First-principles data

Within r2SCAN meta-GGA, a (10$\bar{1}$0)-oriented surface of fully lithiated graphite (LiC$_{6}$) (11.2 Å thick film) is found to have a work function of 5.7 eV.